First-principles data

compound	space group	system	method	remark	ΔE_f [eV per atom]	expt.
Ru3Ag2Ni7	P3m1	-	SevenNet-0 (machine-learned potential)	-	0.17	-
Ca4N2Se	Cmcm	-	DFT (r2SCAN)	-	-1.33	-
Cd2Al2Se3Te2	P-3m1	-	r²SCAN+D3(BJ)	-	-0.68	-
LaY3Zn3Ga	R-3m	R-3m order with 50% unlike pairs	hybrid DFT (HSE06)	doubtful: it includes the strain energy of another functional's geometry	-0.45	-
TiP4	Cmmm	-	rVV10	-	-0.30	-
K6Na6BiP3	Cm	-	WC	doubtful: it includes the strain energy of another functional's geometry	-0.36	-
Ni4Rh	I4/m	-	DFT (PBEsol)	-	0.02	-
YZrFeGe2	C2/m	-	hybrid DFT (HSE06)	-	-0.45	-
HfVO4	I4_1md	-	DFT (PBEsol)	-	-2.98	-
NaHSe	C2/m	-	optB88-vdW	-	-0.64	NaHSe (phase not stated): formation enthalpy = -27.8 kcal/mol (298 K)
PbHgSe2	P4/mmm	-	optB86b-vdW	doubtful: it includes the strain energy of another functional's geometry	-0.09	-
MgAlB4	P6/mmm	-	hybrid DFT (HSE06)	doubtful: it includes the strain energy of another functional's geometry	-0.16	-
ZrGeO4	R-3m	-	r²SCAN+rVV10	doubtful: it includes the strain energy of another functional's geometry	-2.45	-
Hf3PdCoAgAl3	P-6	-	BEEF-vdW	-	-0.45	-
Ag2CdSnSSe3	Aem2	-	DFT (r2SCAN)	-	-0.38	-
Ta2MoS5Se	Cm	-	r²SCAN-L	doubtful: it includes the strain energy of another functional's geometry	-1.05	-